Computed values

We ran transition-state theory on HSE06-D3(BJ)//r²SCAN+rVV10 on MoCl5 adsorbed on a full inhibitor layer of phenylphosphonic acid (bound by PhPO3H2 + OH* → PC6H6O3* + H2O; 3.6 per nm²), less one molecule per cell, on OH-terminated amorphous Al₂O₃ (7.2 OH nm⁻²) (1.11 nm² cell) (remark: not checked against measurements; one patch of a glass that a learned potential made; the reference layer relaxed to a lower form; the slab has a lower form; with estimated vibrations) and found that its Arrhenius activation energy of molecular desorption (400 °C) is 1.25 eV, its log10 of the rate constant of molecular desorption in s⁻¹ (250 °C) is 7.2, its log10 of the rate constant of molecular desorption in s⁻¹ (400 °C) is 9.9 and its log10 of the rate constant of molecular desorption in s⁻¹ (550 °C) is 11.6.
We ran transition-state theory on HSE06-D3(BJ)//r²SCAN+rVV10 on tricarbonyl(trimethylenemethane)ruthenium adsorbed on surface-hydroxylated (1̄11)-oriented monoclinic HfO₂ carrying 2.3 terminally bound and 2.3 bridged OH per nm² (1.31 nm² cell) (remark: not checked against measurements) and found that its Arrhenius activation energy of molecular desorption (250 °C) is 0.82 eV, its log10 of the rate constant of molecular desorption in s⁻¹ (150 °C) is 8.0, its log10 of the rate constant of molecular desorption in s⁻¹ (250 °C) is 9.9, its log10 of the rate constant of molecular desorption in s⁻¹ (350 °C) is 11.2 and its log10 of the rate constant of molecular desorption in s⁻¹ (450 °C) is 12.1.
When bis(ethylcyclopentadienyl)ruthenium adsorbed on a full inhibitor layer of p-toluidine (bound by toluidine → C7H8N* + ½ H2; 1.9 per nm²), less one molecule per cell, on Ru (0001), bare (1.57 nm² cell) is calculated with transition-state theory on optB88-vdW//r²SCAN+rVV10 (remark: not checked against measurements; with estimated vibrations), the Arrhenius activation energy of molecular desorption (250 °C) is 2.18 eV, the log10 of the rate constant of molecular desorption in s⁻¹ (150 °C) is -7.5, the log10 of the rate constant of molecular desorption in s⁻¹ (250 °C) is -2.5 and the log10 of the rate constant of molecular desorption in s⁻¹ (350 °C) is 0.8.
When bis(ethylcyclopentadienyl)ruthenium adsorbed on a full inhibitor layer of pyridine (bound by pyridine → pyridine*; 1.9 per nm²), less one molecule per cell, on disordered RuO2 layer on Ru(0001), with 3.8 OH per nm² (a model of ruthenium's native oxide) (1.57 nm² cell) is calculated with transition-state theory on optB88-vdW//r²SCAN+rVV10 (remark: not checked against measurements; its electronic state is in doubt; one patch of a glass that a learned potential made; with estimated vibrations), the Arrhenius activation energy of molecular desorption (250 °C) is 1.56 eV, the log10 of the rate constant of molecular desorption in s⁻¹ (150 °C) is -0.4, the log10 of the rate constant of molecular desorption in s⁻¹ (250 °C) is 3.2 and the log10 of the rate constant of molecular desorption in s⁻¹ (350 °C) is 5.6.
When MoF6 adsorbed on a full inhibitor layer of bis(dimethylamino)dimethylsilane (bound by SiMe2(NMe2)2 → SiC6H17N2* + ½ H2; 2.0 per nm²) on Mo (110), bare (1.54 nm² cell) is calculated with transition-state theory on rev-vdW-DF2//r²SCAN+rVV10 (remark: not checked against measurements; the adsorbed precursor is ionized, so this holds only at about one per cell; with estimated vibrations), the Arrhenius activation energy of molecular desorption (400 °C) is 2.03 eV, the log10 of the rate constant of molecular desorption in s⁻¹ (250 °C) is -4.3, the log10 of the rate constant of molecular desorption in s⁻¹ (400 °C) is 0.1 and the log10 of the rate constant of molecular desorption in s⁻¹ (550 °C) is 2.9.
We ran transition-state theory on HSE06-D3(BJ)//r²SCAN+rVV10 on bis(1-dimethylamino-2-propoxo)nickel adsorbed on amorphous SiO2 with 4.1 OH per nm² (1.45 nm² cell) (remark: not checked against measurements; one patch of a glass that a learned potential made; the slab has a lower form) and found that its Arrhenius activation energy of molecular desorption (250 °C) is 2.00 eV, its log10 of the rate constant of molecular desorption in s⁻¹ (150 °C) is -4.7, its log10 of the rate constant of molecular desorption in s⁻¹ (250 °C) is -0.1, its log10 of the rate constant of molecular desorption in s⁻¹ (350 °C) is 2.9 and its log10 of the rate constant of molecular desorption in s⁻¹ (450 °C) is 5.1.
When MoO2Cl2 adsorbed on a full inhibitor layer of bis(dimethylamino)dimethylsilane (bound by SiMe2(NMe2)2 → SiC4H12N* + C2H6N*; 1.3 per nm²), less one molecule per cell, on bare C54-TiSi2(001) (1.57 nm² cell) is calculated with transition-state theory on optB88-vdW//r²SCAN+rVV10 (remark: not checked against measurements; its electronic state is in doubt; the slab has a lower form; with estimated vibrations), the Arrhenius activation energy of molecular desorption (400 °C) is 4.73 eV, the log10 of the rate constant of molecular desorption in s⁻¹ (250 °C) is -27.8, the log10 of the rate constant of molecular desorption in s⁻¹ (400 °C) is -17.6 and the log10 of the rate constant of molecular desorption in s⁻¹ (550 °C) is -11.1.
We ran transition-state theory on optB88-vdW//r²SCAN+rVV10 on (1,3-cyclohexadiene)(methylcyclopentadienyl)iridium adsorbed on Cu (111), bare (0.88 nm² cell) (remark: not checked against measurements) and found that its Arrhenius activation energy of molecular desorption (250 °C) is 0.73 eV, its log10 of the rate constant of molecular desorption in s⁻¹ (150 °C) is 8.5, its log10 of the rate constant of molecular desorption in s⁻¹ (250 °C) is 10.2, its log10 of the rate constant of molecular desorption in s⁻¹ (350 °C) is 11.3 and its log10 of the rate constant of molecular desorption in s⁻¹ (450 °C) is 12.1.
When RuO4 adsorbed on (2×1)-O/W(110) with 1/2 ML of O at 3-fold sites (1.13 nm² cell) is calculated with transition-state theory on optB88-vdW//r²SCAN+rVV10 (remark: not checked against measurements; a bond of the adsorbed molecule is much longer than in the gas; includes a rearrangement of the surface), the Arrhenius activation energy of molecular desorption (250 °C) is 6.46 eV, the log10 of the rate constant of molecular desorption in s⁻¹ (150 °C) is -59.5, the log10 of the rate constant of molecular desorption in s⁻¹ (250 °C) is -44.7, the log10 of the rate constant of molecular desorption in s⁻¹ (350 °C) is -34.8 and the log10 of the rate constant of molecular desorption in s⁻¹ (450 °C) is -27.6.
We ran transition-state theory on rev-vdW-DF2//r²SCAN+rVV10 on bis(ethylcyclopentadienyl)ruthenium adsorbed on a full inhibitor layer of iodoethane (bound by EtI → C2H5* + I*; 1.7 per nm²) on clean TiN(100) surface (1.78 nm² cell) (remark: not checked against measurements; with estimated vibrations) and found that its Arrhenius activation energy of molecular desorption (250 °C) is 1.48 eV, its log10 of the rate constant of molecular desorption in s⁻¹ (150 °C) is 0.2, its log10 of the rate constant of molecular desorption in s⁻¹ (250 °C) is 3.6 and its log10 of the rate constant of molecular desorption in s⁻¹ (350 °C) is 5.9.
When bis(ethylcyclopentadienyl)ruthenium adsorbed on a full inhibitor layer of 3-hexyne (bound by hexyne + H* → C6H11*; 2.8 per nm²), less one molecule per cell, on Cu₂O(100) with 5.6 bridging OH/nm² (model of native copper oxide) (1.43 nm² cell) is calculated with transition-state theory on rev-vdW-DF2//r²SCAN+rVV10 (remark: not checked against measurements; with estimated vibrations), the Arrhenius activation energy of molecular desorption (250 °C) is 0.82 eV, the log10 of the rate constant of molecular desorption in s⁻¹ (150 °C) is 8.4, the log10 of the rate constant of molecular desorption in s⁻¹ (250 °C) is 10.3 and the log10 of the rate constant of molecular desorption in s⁻¹ (350 °C) is 11.6.
We ran transition-state theory on optB88-vdW//r²SCAN+rVV10 on H2 adsorbed on a full inhibitor layer of 3-hexyne (bound by hexyne → C6H9* + ½ H2; 3.0 per nm²) on Pt (111), bare (1.67 nm² cell) (remark: r2SCAN+rVV10 missed its lab check on layers' densities and losses) and found that its Arrhenius activation energy of molecular desorption (250 °C) is 0.01 eV, its log10 of the rate constant of molecular desorption in s⁻¹ (150 °C) is 12.0, its log10 of the rate constant of molecular desorption in s⁻¹ (250 °C) is 12.1, its log10 of the rate constant of molecular desorption in s⁻¹ (350 °C) is 12.1 and its log10 of the rate constant of molecular desorption in s⁻¹ (450 °C) is 12.1.
When HfCl4 adsorbed on a full inhibitor layer of butanethiol (bound by BuSH + OH* → C4H9S* + H2O; 5.8 per nm²), less one molecule per cell, on hydroxylated (0001) face of hexagonal La₂O₃ at an areal OH density of 10.0 nm⁻² (1.20 nm² cell) is calculated with transition-state theory on rev-vdW-DF2//r²SCAN+rVV10 (remark: not checked against measurements; the slab has a lower form; the surface has many forms, and lower ones may exist; with estimated vibrations), the Arrhenius activation energy of molecular desorption (250 °C) is 0.38 eV, the log10 of the rate constant of molecular desorption in s⁻¹ (150 °C) is 11.9 and the log10 of the rate constant of molecular desorption in s⁻¹ (250 °C) is 12.8.
When bis(ethylcyclopentadienyl)ruthenium adsorbed on a full inhibitor layer of (dimethylamino)trimethylsilane (bound by SiMe3(NMe2) → SiC4H12N* + CH3*; 1.1 per nm²) on bare W-terminated (0001) WC (0.88 nm² cell) is calculated with transition-state theory on rev-vdW-DF2//r²SCAN+rVV10 (remark: not checked against measurements; crowded by its periodic images; with estimated vibrations), the Arrhenius activation energy of molecular desorption (250 °C) is 0.75 eV, the log10 of the rate constant of molecular desorption in s⁻¹ (150 °C) is 9.3, the log10 of the rate constant of molecular desorption in s⁻¹ (250 °C) is 11.0 and the log10 of the rate constant of molecular desorption in s⁻¹ (350 °C) is 12.2.
When H2 adsorbed on amorphous MoO3 with 4.1 OH per nm² (a model of molybdenum's native oxide), carrying the product of O-H* + Ru(EtCp)2 → O-Ru(EtCp)* + EtCpH (1.46 nm² cell) is calculated with transition-state theory on optB88-vdW//r²SCAN+rVV10 (remark: not checked against measurements; one patch of a glass that a learned potential made; the reference surface relaxed to a lower form), the Arrhenius activation energy of molecular desorption (250 °C) is 0.05 eV, the log10 of the rate constant of molecular desorption in s⁻¹ (150 °C) is 12.0, the log10 of the rate constant of molecular desorption in s⁻¹ (250 °C) is 12.2, the log10 of the rate constant of molecular desorption in s⁻¹ (350 °C) is 12.2 and the log10 of the rate constant of molecular desorption in s⁻¹ (450 °C) is 12.2.
When H2 adsorbed on AlN(0001), with NH2 on three in four of the top Al atoms and NH3 on the rest, carrying the product of Mo(MeCp)(CO)2(NO) → Mo(MeCp)(CO)(NO)* + CO (1.00 nm² cell) is calculated with transition-state theory on r²SCAN+rVV10 (remark: not checked against measurements; the polar slab has an unscreened field), the Arrhenius activation energy of molecular desorption (250 °C) is 0.00 eV, the log10 of the prefactor of molecular desorption in s⁻¹ (250 °C) is 12.5, the log10 of the rate constant of molecular desorption in s⁻¹ (150 °C) is 12.4, the log10 of the rate constant of molecular desorption in s⁻¹ (250 °C) is 12.4, the log10 of the rate constant of molecular desorption in s⁻¹ (350 °C) is 12.4 and the log10 of the rate constant of molecular desorption in s⁻¹ (450 °C) is 12.4.
We ran transition-state theory on optB88-vdW//r²SCAN+rVV10 on tetrakis(dimethylamido)hafnium adsorbed on a full inhibitor layer of (dimethylamino)trimethylsilane (bound by SiMe3(NMe2) → SiC5H14N* + ½ H2; 2.0 per nm²) on bare Rh(111) (0.99 nm² cell) (remark: not checked against measurements; its electronic state is in doubt; r2SCAN+rVV10's magnetism here may be an artefact; with estimated vibrations) and found that its Arrhenius activation energy of molecular desorption (250 °C) is 1.15 eV, its log10 of the rate constant of molecular desorption in s⁻¹ (150 °C) is 5.4, its log10 of the rate constant of molecular desorption in s⁻¹ (250 °C) is 8.0 and its log10 of the rate constant of molecular desorption in s⁻¹ (350 °C) is 9.8.
When HfCl4 adsorbed on a full inhibitor layer of phenol (bound by phenol → C6H5O* + H*; 1.7 per nm²) on non-crystalline Si₃N₄ with 4.3 surface NH₂ and 4.3 surface NH per square nanometer (1.16 nm² cell) is calculated with transition-state theory on optB88-vdW//r²SCAN+rVV10 (remark: not checked against measurements; one patch of a glass that a learned potential made; the slab has a lower form; with estimated vibrations), the Arrhenius activation energy of molecular desorption (250 °C) is 1.95 eV, the log10 of the rate constant of molecular desorption in s⁻¹ (150 °C) is -4.5, the log10 of the rate constant of molecular desorption in s⁻¹ (250 °C) is 0.0 and the log10 of the rate constant of molecular desorption in s⁻¹ (350 °C) is 3.0.
When tricarbonyl(trimethylenemethane)ruthenium adsorbed on a full inhibitor layer of butylphosphonic acid (bound by BuPO3H2 + OH* → PC4H10O3* + H2O; 4.7 per nm²), less one molecule per cell, on OH-terminated amorphous Ta₂O₅ (4.7 OH nm⁻²) (1.27 nm² cell) is calculated with transition-state theory on ωB97M-V//r²SCAN+rVV10 (remark: not checked against measurements; one patch of a glass that a learned potential made; the reference layer relaxed to a lower form; the slab has a lower form; with estimated vibrations), the Arrhenius activation energy of molecular desorption (250 °C) is 0.63 eV, the log10 of the rate constant of molecular desorption in s⁻¹ (150 °C) is 10.1, the log10 of the rate constant of molecular desorption in s⁻¹ (250 °C) is 11.5 and the log10 of the rate constant of molecular desorption in s⁻¹ (350 °C) is 12.5.
When (cyclopentadienyl)tris(dimethylamido)hafnium adsorbed on Si(100)-(2×1), with one NH2 and one H on each dimer, and every NH2 on the same side of the row (1.18 nm² cell) is calculated with transition-state theory on optB88-vdW//r²SCAN+rVV10 (remark: not checked against measurements), the Arrhenius activation energy of molecular desorption (250 °C) is 0.81 eV, the log10 of the rate constant of molecular desorption in s⁻¹ (150 °C) is 9.6, the log10 of the rate constant of molecular desorption in s⁻¹ (250 °C) is 11.5 and the log10 of the rate constant of molecular desorption in s⁻¹ (350 °C) is 12.7.
We ran transition-state theory on r²SCAN+rVV10 on MoCl5 adsorbed on a full inhibitor layer of pyridine (bound by pyridine → C5H4N* + ½ H2; 5.2 per nm²), less one molecule per cell, on bare cubic-phase TaN(100) with a distortion (1.54 nm² cell) (remark: not checked against measurements; each molecule is taken to wait as the bound ion; the adsorbed precursor is ionized, so this holds only at about one per cell; the ideal slab's distortion is peculiar to this cell; with estimated vibrations) and found that its Arrhenius activation energy of molecular desorption (400 °C) is 2.34 eV, its log10 of the prefactor of molecular desorption in s⁻¹ (400 °C) is 16.8, its log10 of the rate constant of molecular desorption in s⁻¹ (250 °C) is -5.8, its log10 of the rate constant of molecular desorption in s⁻¹ (400 °C) is -0.7 and its log10 of the rate constant of molecular desorption in s⁻¹ (550 °C) is 2.5.
When HfCl4 adsorbed on a full inhibitor layer of (dimethylamino)trimethylsilane (bound by SiMe3(NMe2) + H* → SiC3H9* + C2H7N; 2.8 per nm²), less one molecule per cell, on native cobalt oxide, modelled as wurtzite CoO(0001) with 5.7 bridging OH/nm² (1.40 nm² cell) is calculated with transition-state theory on r²SCAN+rVV10 (remark: not checked against measurements; with estimated vibrations), the Arrhenius activation energy of molecular desorption (250 °C) is 3.25 eV, the log10 of the prefactor of molecular desorption in s⁻¹ (250 °C) is 17.9, the log10 of the rate constant of molecular desorption in s⁻¹ (150 °C) is -20.8, the log10 of the rate constant of molecular desorption in s⁻¹ (250 °C) is -13.4 and the log10 of the rate constant of molecular desorption in s⁻¹ (350 °C) is -8.4.
We ran transition-state theory on HSE06-D3(BJ)//r²SCAN+rVV10 on bis(cyclopentadienyl)ruthenium adsorbed on hydroxylated wurtzite ZnO(0001), with 5.6 bridging OH per nm² (1.08 nm² cell) (remark: not checked against measurements; the polar slab has an unscreened field) and found that its Arrhenius activation energy of molecular desorption (250 °C) is 0.73 eV, its log10 of the rate constant of molecular desorption in s⁻¹ (150 °C) is 7.4, its log10 of the rate constant of molecular desorption in s⁻¹ (250 °C) is 9.1, its log10 of the rate constant of molecular desorption in s⁻¹ (350 °C) is 10.2 and its log10 of the rate constant of molecular desorption in s⁻¹ (450 °C) is 11.0.
When tris(acetylacetonato)ruthenium adsorbed on hydroxylated m-ZrO₂(1̄11) with 4.5 bridging OH/nm² (1.33 nm² cell) is calculated with transition-state theory on optB88-vdW//r²SCAN+rVV10 (remark: not checked against measurements; a lower, reacted state exists), the Arrhenius activation energy of molecular desorption (250 °C) is 1.38 eV, the log10 of the rate constant of molecular desorption in s⁻¹ (150 °C) is 4.2, the log10 of the rate constant of molecular desorption in s⁻¹ (250 °C) is 7.3, the log10 of the rate constant of molecular desorption in s⁻¹ (350 °C) is 9.4 and the log10 of the rate constant of molecular desorption in s⁻¹ (450 °C) is 11.0.